First-principles data

Calculations on HfGeSi2O8 (space group I-4m2) (-0.8% biaxial strain in the (001) plane) with PBE yield an average volume per atom of 10.3 Å^3/atom.